Formula & Symmetry & Method & Hole mass (harmonic mean over directions) [m_e] \\
\hline
AgAlHfSe4 & I-4 & SCAN & 1.266 \\